zincite (zinc monoxide), hafnium-on-zinc substitution (Hf_Zn), charge state +2, free-carrier scattering neglected, defect concentration 1 × 10²⁰ cm⁻³ by PBEsol (partly with r2SCAN force constants) + T-matrix and Boltzmann transport (remark: the same calculation in r2SCAN missed its lab check on dopants that give free carriers; the defect's scattering is probably a little low; the change in the bonds probably reaches beyond the atoms calculated; the longest shear waves are probably too slow) → mean phonon-defect scattering rate (0.5 THz) 0.61 ns⁻¹, mean phonon-defect scattering rate (1 THz) 14 ns⁻¹
wurtzite aluminium nitride, hydrogen-on-nitrogen substitution (H_N), charge state 0, off-center H resembling a vacancy-interstitial pair, defect density 1e20 cm⁻³ by PBEsol (partly with r2SCAN force constants) + T-matrix and Boltzmann transport (remark: the same calculation in r2SCAN missed its lab check) → mean phonon-defect scattering rate (2 THz) 1.9 ns⁻¹, mean phonon-defect scattering rate (3 THz) 15 ns⁻¹, mean phonon-defect scattering rate (4 THz) 88 ns⁻¹, mean phonon-defect scattering rate (6 THz) 130 ns⁻¹, mean phonon-defect scattering rate (8 THz) 110 ns⁻¹, mean phonon-defect scattering rate (12 THz) 110 ns⁻¹
rutile GeO2 (P42/mnm), Al on Ge's site, charge -1, no free-carrier scattering, 1e20 defects/cm³ by PBEsol (partly with r2SCAN force constants) + T-matrix and Boltzmann transport (remark: the same calculation in r2SCAN missed its lab check on dopants that give free carriers; the defect's scattering is probably a little low) → mean phonon-defect scattering rate (1.5 THz) 0.11 ns⁻¹, mean phonon-defect scattering rate (2 THz) 0.30 ns⁻¹, mean phonon-defect scattering rate (3 THz) 1.4 ns⁻¹, mean phonon-defect scattering rate (4 THz) 5.7 ns⁻¹, mean phonon-defect scattering rate (6 THz) 45 ns⁻¹, mean phonon-defect scattering rate (8 THz) 46 ns⁻¹
diamond cubic elemental silicon (Fd-3m), interstitial arsenic (As_i), charge state +1, free-carrier scattering neglected, defect concentration 1 × 10²⁰ cm⁻³ by HSE06 (partly with r2SCAN force constants) + T-matrix and Boltzmann transport (remark: the same calculation in r2SCAN missed its lab check on dopants that give free carriers; from a small supercell, whose images affect the defect strongly) → mean phonon-defect scattering rate (1 THz) 0.51 ns⁻¹, mean phonon-defect scattering rate (1.5 THz) 3.9 ns⁻¹, mean phonon-defect scattering rate (2 THz) 49 ns⁻¹, mean phonon-defect scattering rate (3 THz) 270 ns⁻¹, mean phonon-defect scattering rate (4 THz) 180 ns⁻¹, mean phonon-defect scattering rate (6 THz) 160 ns⁻¹